Within optB88-vdW, Co2Pt3PdNi2 (space group Pmm2) (-3% biaxial strain in the (100) plane) is found to have a density of states within about 0.2 eV of the Fermi level of 1.508 states/eV per atom, a spin polarisation near the Fermi level of -66.95 % and a largest spin moment on one atom of 1.842 μB.
Within rSCAN, CoNiZnSn (space group P4mm, #99) is found to have a density of states within about 0.2 eV of the Fermi level of 0.457 states/eV per atom, a mean Fermi velocity of 5.322 10⁵ m/s, a spin polarisation near the Fermi level of -8.69 % and a largest spin moment on one atom of 1.053 μB.
Within DFT-PBE, Hf₄ZrN₅ (space group R3̄m, #166) (at 9 GPa) is found to have a density of states within about 0.2 eV of the Fermi level of 0.292 states/eV per atom.
Pd2Ni2AuIn5 (space group Pm) (+1% biaxial strain in the (001) plane) was studied in DFT-PBEsol (remark: doubtful), where its density of states within about 0.2 eV of the Fermi level equals 0.410 states/eV per atom and its energy relative to the unstrained cell equals 1.593 meV/atom.
Within optB88-vdW, TaSnS2Se2 (space group P3m1) is found to have a density of states within about 0.2 eV of the Fermi level of 0.497 states/eV per atom.
Pt₂ZnCoO₄ (space group P2/m, #10) (-2% biaxial strain in the (100) plane) was studied in DFT-PBE, where its density of states within about 0.2 eV of the Fermi level equals 0.601 states/eV per atom, its energy relative to the unstrained cell equals 11.12 meV/atom and its mean in-plane stress, positive in tension equals -7.910 GPa.
face-centered cubic tantalum was studied in DFT (LDA), where its density of states within about 0.2 eV of the Fermi level equals 1.193 states/eV per atom and its mean Fermi velocity equals 5.895 10⁵ m/s.
Within DFT-PBEsol, SiGe (space group P63/mmc) is found to have a density of states within about 0.2 eV of the Fermi level of 0.363 states/eV per atom, a mean Fermi velocity of 11.15 10⁵ m/s, a shear modulus (Hill average) of 28.06 GPa, a Young's modulus (Hill average) of 75.48 GPa and an energy relative to the P3m1 structure of 255.5 meV/atom.